First-principles data

DFT-r2SCAN run on V10MnCuSi4 (I-42m) finished: E_mix (ref. V5MnSi2 and V5CuSi2, both P-4m2) = -12.94 meV per atom